First-principles data

Q: What does HSE06 give for the Ti_i defect in tetragonal ordered AlSb0.5As0.5 (space group No. 115) (an ordered alloy) (remark: a lower state may be missing; this method missed its lab check on levels)?
A: The zero phonon line (electron capture at charge +2) is 0.83 eV, the relaxation energy (electron capture at charge +2) is 0.12 eV, the mean phonon energy (electron capture at charge +2) is 35 meV, the lower bound on the Huang Rhys factor (electron capture at charge +2) is 3.4, the classical barrier to nonradiative capture (electron capture at charge +2) is 1.07 eV and the emission peak if radiative (electron capture at charge +2) is 0.71 eV.

Task: estimate the r2SCAN result for cubic Ru (space group No. 225) (under a constant hydrostatic pressure of 8 GPa, in tension along [111], other stresses relaxed, stress and strain counted from the hydrostatic state) (remark: past the first instability in r2SCAN).
Answer: true tensile stress (at 5% tensile strain) 28.5 GPa, true tensile stress (at 7.5% tensile strain) 39.2 GPa, true tensile stress (at 10% tensile strain) 47.3 GPa, true tensile stress (at 12.5% tensile strain) 53.0 GPa, true tensile stress (at 15% tensile strain) 56.5 GPa and true tensile stress (at 17.5% tensile strain) 58.3 GPa

Task: estimate the HSE06 on r²SCAN geometries result for cubic SrTiO3 (Pm-3m) with La on 12.5% of the Sr sites (2.1×10²¹ cm⁻³) (periodic array of neutral dopants, at the undoped r2SCAN lattice, no spin-orbit coupling) (remark: this method missed its lab check; forms that distort the whole host were lower).
Answer: calculated change in the band gap (undoped host with as many electrons in jellium) 0.125 eV, optical effective mass (undoped host with as many electrons in jellium) 0.715 m_e and unscreened plasma energy (undoped host with as many electrons in jellium) 2.01 eV

Q: What does r2SCAN give for ZnSe (F-43m) with Al on 3.12% of the Zn sites (6.9×10²⁰ cm⁻³) (periodic array of neutral dopants, at the undoped r2SCAN lattice, no spin-orbit coupling) (remark: not checked against measurements)?
A: The band velocity relative to the undoped band's (corrected for the array's band folding, at the Fermi surface) is 0.99, the spectral weight kept by the unfolded band (at the Fermi surface) is 98 %, the share of the band on Al (at the Fermi surface) is 2.4 % and the share of the band on the replaced atom before doping (at the Fermi surface) is 1.4 %.

Q: What does r²SCAN+rVV10//rev-vdW-DF2 give for the reaction CHOH* → HCO* + H* on Mo/Si-terminated tetragonal MoSi2(110) (remark: not checked against measurements)?
A: The reaction energy (each species adsorbed separately) is -1.00 eV.

Q: What does transition-state theory on RPBE with PBEsol's prefactor give for a single Ni adatom at a B step (with a triangular microfacet) of Pd(111) (remark: the same calculation in r2SCAN+rVV10 missed its lab check on barriers; the slab's magnetism may be an artefact)?
A: The rate per path of hopping on the terrace (25 °C) is 1e+10 s⁻¹, the rate per path of hopping on the terrace (100 °C) is 3.1e+10 s⁻¹ and the rate per path of hopping on the terrace (250 °C) is 1.1e+11 s⁻¹.

Task: estimate the harmonic transition-state theory on r²SCAN+rVV10//rev-vdW-DF2 result for the dissociation of adsorbed MoO2Br2 into adsorbed MoO2Br and Br on NH-precovered Mo(321) (12.6 NH per nm²) (1.11 nm² cell) (remark: the same calculation in rev-vdW-DF2 missed its lab check on clean surfaces' barriers; may be too fast, as any rise to the separated fragments isn't counted).
Answer: log10 of the reaction probability per collision from the gas (300 °C, if the layer doesn't block it) 0.0

Q: What does PBEsol on HSE06 geometries give for an O vacancy with added F (charge +1; 0.4 Å into the orthorhombic Hf0.5Zr0.5O2 from the interface; nearest its centre are F at 0.0 Å, Zr at 2.1 Å and Hf at 2.1 Å) in a stack of orthorhombic-phase (100) Hf0.5Zr0.5O2 on top of a-SiO2 (remark: atoms' shifts narrowly missed their lab check; one small model of the interface; the alloy is an ordered stand-in)?
A: The initial-state Zr 3d binding-energy shift caused by the defect (one atom 2.1 Å from the defect's centre) is 0.40 eV, the initial-state Hf 4f binding-energy shift caused by the defect (one atom 2.1 Å from the defect's centre) is 0.24 eV, the initial-state O 1s binding-energy shift caused by the defect (one atom 2.5 Å from the defect's centre, the lower in value of 2 sorts there) is 0.08 eV, the initial-state O 1s binding-energy shift caused by the defect (one atom 2.5 Å from the defect's centre, the higher in value of 2 sorts there) is 0.21 eV, the initial-state O 1s binding-energy shift caused by the defect (one atom 2.6 Å from the defect's centre) is 0.20 eV and the initial-state O 1s binding-energy shift caused by the defect (one atom 2.7 Å from the defect's centre) is -0.02 eV.

Task: estimate the PBEsol on r²SCAN geometries result for the Re_Ni defect in orthorhombic Ni2Si (space group No. 62) (the lowest of the inequivalent sites) (remark: not checked against measurements).
Answer: solution energy (against bulk Re and bulk Ni) 1.16 eV

Task: estimate the PBEsol result for randomly distributed F_N substitutional defects in cubic HfN (space group No. 225) (12.0 per 100 lattice sites, or 24% of the N sites) (remark: the lattice partly rebuilt itself on relaxing; a cell changed shape, which a film might not allow).
Answer: density of states at the Fermi level 0.31 states/(eV atom)

Task: estimate the optB86b-vdW result for the bilayer of MoSSe (S-Mo-Se from the bottom) over MoSSe (Se-Mo-S from the bottom) at the stacking midway between AbA BcB and AbA CaC (at -2% biaxial strain, sites lettered from the bottom, anions in capitals) (remark: not checked against measurements; sensitive to the choice of valence shells).
Answer: energy relative to AbA BcB stacking 15.60 meV per unit cell and interlayer spacing between the facing atomic planes 3.140 Å

Q: What does PBEsol on HSE06 geometries give for the Cd_Al defect in α-Al2O3 (space group No. 167) (charge 0, spin 1/2, about C1 symmetry, nucleus: Al with 6 O at 1.84 to 1.97 Å, 1.89 Å from the atom with the most spin) (remark: the isotropic part lacks core polarization)?
A: The isotropic ²⁷Al hyperfine coupling a is -7.03 MHz and the axial ²⁷Al hyperfine coupling b (A∥ = a + 2b) is 0.28 MHz.

Task: estimate the HSE06 result for a P_Si-P_Si pair in orthorhombic Si2N2O (space group No. 36) (charge -1, spin 1/2, about C1 symmetry, nucleus: P with 1 O at 1.62 Å and 1 N at 1.73 Å, part of the defect and with the most spin) (remark: this charge is never the stable one; the isotropic part lacks core polarization).
Answer: principal ³¹P hyperfine value (smallest in size) -59.1 MHz, principal ³¹P hyperfine value (middle in size) -96.1 MHz and principal ³¹P hyperfine value (largest in size) 806 MHz

Q: What does TASK give for the carbon interstitial (C_i) in the vicinity of the Al2O3–4H-SiC(0001) interface (4.4 Å into the 4H-SiC from interface 1, the Si face, (0001), of 4H-SiC against Al2O3, bonded to 1 C + 2 Si at charge +2, bonded to 1 C + 3 Si at charge -2) (remark: one site in one model; the same calculation in HSE06 missed its lab check)?
A: The transition level above valence band of 4H-SiC (+2/+1) is 0.80 eV, the transition level above valence band of 4H-SiC (+1/0) is 1.35 eV, the transition level above valence band of 4H-SiC (0/-1) is 2.02 eV and the transition level above valence band of 4H-SiC (-1/-2) is 2.44 eV.

Task: estimate the r²SCAN on HSE06 geometries result for a Hf_Ga-Zn_Ga pair in beta-Ga2O3 (charge +1, spin 1/2, on the Ga site with 4 O at a mean 1.84 Å and the Ga site with 6 O at a mean 2.00 Å, about C1 symmetry, nucleus: Ga with 4 O at 1.81 to 1.90 Å, 1.9 Å from the atom with the most spin) (remark: the isotropic part lacks core polarization; in a test radical the isotropic part was over 25% off the all-electron value).
Answer: isotropic ⁶⁹Ga hyperfine coupling a -64.3 MHz and axial ⁶⁹Ga hyperfine coupling b (A∥ = a + 2b) -1.13 MHz

Task: estimate the LC-ωPBE-D3(BJ)/SMD//B3LYP-D4 result for aqueous Si–N hydrolysis assisted by H3PO4 at the SiF-NH corner site of a Si4(NH)6 cage cluster model of silicon nitride with the remaining corners capped by H (3 further explicit waters, etchant at 1 mol/L, associative path) (remark: this method missed its lab check).
Answer: Gibbs energy of the second intermediate relative to the separated reactants (adduct, 25 °C) -33.4 kJ/mol